## cubic In2O3, magnesium-titanium pair (Mg_In–Ti_In), charge +1, spin 1/2, on the In site with 6 O at a mean 2.18 Å and the In site with 6 O at a mean 2.19 Å, about C1 symmetry, nucleus: Ti with 6 O at 1.93 to 2.06 Å, part of the defect, 1.93 Å from the atom with the most spin
DD-PBE0 on HSE06 geometries results
remark: transition-metal guests' couplings missed their lab check; a lower, rearranged state exists; the orbital term is left out, and may be large
dipolar hyperfine constant T for ⁴⁷Ti (A∥ = a_iso + 2T): -0.17 MHz